When an Ir(Ti)^{0} center in Ti2IrAl3 (space group P63/mmc) (36-atom simulation cell) is calculated with DFT-r2SCAN, the mean outward NN displacement Δr around the defect is -0.021 Å and the maximum atomic displacement in the host lattice is 0.106 Å.
When the (010) surface of In3Al2NP4 (space group Cm) (3.9 Å film) is calculated with HSE12+SOC, the VBM depth below vacuum is 6.41 eV.
We ran DFT-PBEsol on a (11-20)-oriented surface of TaCrGaC (space group P-3m1) (d_slab = 7.5 Å) and found that its magnetic moment is 0.20 Bohr magnetons per atom.
We ran DFT (LDA) on body-centered cubic vanadium metal and found that its DOS near EF (about ±0.2 eV) is 1.816 states/eV per atom and its mean carrier speed at the Fermi energy is 3.943 10⁵ m/s.
We ran DFT-PBEsol on a Li(i)^{0} center in In2GaN3 (space group Cc) (36-atom simulation cell) and found that its calculated widest gap in the density of states around EF is 0.268 eV and its calculated HOMO-LUMO energy gap ΔEHL is 0.000 eV.
We ran vdW-DF2 on FrScSe2 (space group P63/mmc) and found that its electron band mass is 0.58 m_0.
We ran MACE-MPA-0 (machine-learned potential) on Ga5P3As2 (space group Cm) and found that its ΘD (elastic) is 360.4 K.
We ran HSE12s on Y2ScHf3Ir6 (space group Immm) and found that its calculated band gap is 0.00 eV.
We ran DFT-PBEsol on a Sb(Ge) center (next to 4 Ge) in GeSi2 (space group P-3m1) (1 out of 16) (remark: doubtful) and found that its substitutional energy is 0.85 eV.
When a V(N)^{0} center (next to 3 Nb and 3 Ti) in TiNb3C2N2 (space group R3m) (32-atom supercell, referenced to the pure elements) is calculated with DFT-PBEsol, the formation enthalpy is 1.99 eV.
When a thin (100)-oriented layer of FeCo2Pt (~7 Å thick, outermost Fe replaced by Mn) is calculated with DFT-PBEsol, the mean nearest-neighbour (NN) spacing is 2.462 Å, the vertical height h between the lowest and highest atoms is 5.572 Å and the distance from a substituent to the closest unsubstituted atom of the slab is 2.570 Å.
When CsRbBr2F2 (space group Cmcm) is calculated with HLE17 (remark: doubtful), the hole effective mass (harmonic mean over directions) is 3.810 m_0.
When a Cd(i)^{0} center in Cd2In2O5 (space group R3m) (36-atom supercell, referenced to the pure elements) is calculated with r2SCAN+D4, the formation enthalpy is 2.28 eV.
We ran DFT-HSE06 on PdAu3Cu2Sn8 (space group Pm) and found that its DOS near EF (about ±0.4 eV) is 0.321 states/eV per atom and its mixing enthalpy with respect to R-3m Pd2CuSn4 and R-3m Au2CuSn4 is -2.413 meV per atom.
We ran HISS+SOC on a (110)-oriented surface of Sr2OTe (space group Cmcm) (d_slab = 4.1 Å) and found that its conduction band minimum below the vacuum level is 1.79 eV.
When an Al(As)^{0} center (site 2 of 4) in Al7P3As4 (space group R3m) (56-atom simulation cell) is calculated with r2SCAN+rVV10 (remark: doubtful), the total spin moment ms of the cell is 0.222 Bohr magnetons and the largest local magnetic moment (spin contribution) is 0.038 Bohr magnetons.
When an Ag(Cu) center (next to 8 Cu and 4 Rh) in RhNiCu6 (space group P4/mmm) (1 out of 24) is calculated with DFT-HSE06, the substitutional energy is 0.63 eV.
When gold(III) phosphate (space group C2/c) is calculated with DFT-r2SCAN, the electron band mass is 6.98 m_0.
We ran r2SCAN+rVV10 on a (100)-oriented surface of BeAg2SnSe4 (space group I-4) (d_slab = 11.8 Å) (remark: doubtful: the k-mesh, or the interpolation on it, may be too coarse) and found that its workfunction is 5.54 eV.
When an atomically thin sheet of TaSn2S2Se4 (space group C2/m) (2L) is calculated with r2SCAN+D3(BJ), the cleaving energy is 0.33 J/m².
When a (100)-oriented surface of silver antimony disulfide (space group Pnma) (d_slab = 15.4 Å) is calculated with DFT-HSE06, the VBM depth below vacuum is 6.08 eV.
We ran mBEEF on a Zn(Bi)^{0} center in Sc6ZnBi2 (space group P-62m) (27-atom supercell, referenced to the pure elements) (remark: doubtful: it includes the strain energy of another functional's geometry) and found that its formation enthalpy is 1.59 eV.
We ran PET-OMat-S (machine-learned potential) on Sc3HfC2S2 (space group P3m1) (remark: without LO-TO splitting) and found that its top zone-centre optical mode is 543 cm^-1.
When a (100)-oriented surface of CdHg2Zn2Te5 (space group I-4m2) (d_slab = 4.5 Å) is calculated with DFT-HSE06, the VBM depth below vacuum is 5.54 eV.